α-aluminum(III) oxide in R-3c, nearest-neighbor Cl_O–Vac_Al pair, charge -2, atom: O with 3 Al at 1.76 to 1.83 Å, 2.1 Å from the defect
functional: HSE06 ΔSCF on r²SCAN geometries
remark: such values missed their lab check
O 1s BE shift vs. pristine crystal: -2.14 eV

gas-phase ion-pair formation e⁻ + GeH2MeCl → GeH2Me⁺ + Cl⁻ + e⁻
functional: ωB97M-V//ωB97X-D3(BJ)
remark: not checked against measurements
Eth (thermochemical, 0 K): 7.90 eV

fcc Rh(111) / 7 atomic planes of Ta-terminated WC-type TaN(0001) / fcc Rh(111) junction, listed from the bottom up, matched at 16:13:16 surface cells, strained by up to 1%, each crystal's close-packed rows turned from the last one's by 14° then 14°, the two leads twinned
functional: r²SCAN + Landauer transport
remark: this method missed its lab check on sharp joins of pure metals; an idealized interface; tunneling, so only an order of magnitude; it has moments that may be an artifact
resistance-area product: 50.4 fΩ m²
⟨R⟩, average electron reflection probability: 99.1 %
areal Landauer conductance: 0.01968 ×10¹⁵ S/m²

Ni(CO)4/Cu(111), clean surface, coverage 1.14 per nm², intact
functional: r²SCAN+rVV10
substrate deformation energy E_def,sub: 0.13 eV
E_def(adsorbate): 1.62 eV
interaction energy between the distorted adsorbate and distorted surface: -2.94 eV
non-local van der Waals contribution to the adsorption energy: -0.63 eV